Computed values

Task: estimate the r2SCAN+rVV10 result for the reaction Si-CH3 + HF → Si-F + CH4 of one molecule with one Si-CH3 bond in organosilicate glass (SiCOH) with two methyl groups to three Si (modelled as Si27C18O45H54) (at one 1.83 Å bond picked for a low transition state, with the attacked Si bonded to 3 O and 1 C, and the leaving C to 3 H and 1 Si at angles of 110°, 111° and 113° to the bond, in the product) (remark: the glass is a bond-switching model).
Answer: distance from the attacked Si to the molecule's F 1.58 Å

Task: estimate the r2SCAN+rVV10 result for the reaction Si-H + HF → Si-F + H2 of one molecule with one Si-H bond in hydrogenated amorphous silicon carbide (SiC:H) with 42% H (modelled as Si40C44H60) (at one 1.49 Å bond picked as typical, with the attacked Si bonded to 2 H and 2 C, and the leaving H to 1 Si, in the product) (remark: the glass is a bond-switching model).
Answer: distance from the attacked Si to the molecule's F 1.63 Å